Simulation summary

At the PBEsol level, adsorbed atomic H on the (111) surface of Pt [Fm3̄m] (unreconstructed, with the B step (close-packed, with a triangular microfacet), on the vicinal (332) surface with terraces 12.8 Å wide, one H per 8.3 Å of step) (remark: not checked against measurements; the binding is too near zero to tell its sign) shows an E_terrace − E_step (total energies at the most stable site of each kind, positive if the step is preferred) of 0.04 eV, a shift in step-edge energy per unit length for terrace-to-step transfer of hydrogen of -5 meV/Å, a log10 of the step-to-terrace site occupancy ratio (most stable site of each, dilute Boltzmann estimate at 25 °C) of 0.7, a log10 of the step-to-terrace site occupancy ratio (most stable site of each, dilute Boltzmann estimate at 200 °C) of 0.5 and a log10 of the step-to-terrace site occupancy ratio (most stable site of each, dilute Boltzmann estimate at 400 °C) of 0.3.
According to ωB97X-D3(BJ), gaseous Si(OMe)3(StBu) (name: (tert-butanethiolato)trimethoxysilane) has a stockholder (Hirshfeld) charge on Si of 0.47 e, a charge on each OCH3 ligand (Hirshfeld) of -0.14 e and a Hirshfeld charge on the tert-butanethiolato ligand of -0.06 e.